* orthorhombic CsMgAgS2 in Cmme, no. 67, (010) biaxial strain, ε = +3%: PET-OMAD-S+D3(BJ) (machine-learned potential) energy difference ΔE with respect to the unstrained lattice 7.205 meV/atom, direction-averaged in-plane stress σip (positive for tension) 1.492 GPa
* cubic AcSCl in F-43m, no. 216: HSE06 calculated VBM–CBM gap 4.8 eV